First-principles data

- L12 lanthanum tristannide (Pm-3m): DFT (PBE) ω_max(Γ) of the simulation cell 137.2 cm⁻¹
- (11-20) WC-type molybdenum phosphide surface, 14.6 Å thick: DFT (PBEsol) (remark: doubtful: it includes the strain energy of another functional's geometry) surface formation energy 2.70 J/m^2